Calculated properties

[UppASD on a fit to orders in HSE06] tetragonal SrErCuFeO5 in P4mm, couplings: orders-hse06, transition: Néel, kelvin: 300: frequency of the highest magnons at 300 K = 78.3 THz, width of the highest magnons' line at 300 K = 4.0 THz, Néel temperature that the spin dynamics takes = 699 K
[r2SCAN+U] YAlB2O6 in P212121: calculated least direct gap = 6.87 eV
[DFT-r2SCAN] tetragonal Sc2Re in I4/mmm: volume = 20.4 Å³ per atom
[r2SCAN+rVV10] orthorhombic BaMgTe2 (102) surface in Pnma: surface energy = 0.58 J/m²
[DFT-r2SCAN] monoclinic SbO2F in C2/c: formation energy = -1.69 eV per atom
[DFT-r2SCAN] low-cristobalite aluminum phosphate: magnetic moment = 0.00 μB per atom
[PET-OMat, harmonic, on a structure that the potential relaxed and DFT didn't] monoclinic Y2ZnRuO6 in P21/m: lowest optical phonon at Γ (negative if imaginary) by a learned potential = 103 cm⁻¹, highest phonon at Γ without the LO shift by a learned potential = 644 cm⁻¹, lowest phonon among the waves that double the cell (negative if imaginary) by a learned potential = 32 cm⁻¹, most imaginary phonon (negative, or 0 if there is none) by a learned potential = 0 cm⁻¹, top of the phonon spectrum by a learned potential = 667 cm⁻¹, mean phonon frequency by a learned potential = 320 cm⁻¹
[DFT-r2SCAN] orthorhombic MgGa2SnO6 in Pna21: volume = 10.9 Å³ per atom
[DFT-r2SCAN] SrRu2Te5 in Pmn21: formation energy = -0.49 eV per atom
[DFT-r2SCAN] orthorhombic AlGe3MoN5 in Pca21: volume = 12.6 Å³ per atom
[DFT-r2SCAN] monoclinic Ba3WInP4 in P21/c: density = 5.02 g/cm³, energy above competing phases = 66 meV/atom, cohesive energy = 4.26 eV/atom
[DFT-r2SCAN] orthorhombic LaInGa2O6 in Pmc21: formation energy = -2.39 eV per atom
[DFT-r2SCAN] CuAuCdO in P4mm: magnetic moment = 0.00 μB per atom
[DFT-r2SCAN] triclinic LaPd2VO6 in P-1: formation energy = -2.09 eV per atom
[DFT-r2SCAN] trigonal Sc4In2O9 in P-3c1: formation energy = -3.14 eV per atom
[DFT-HSE06] hexagonal Na3Li2Fe3Zr4O15 in P-62m: calculated band gap = 3.31 eV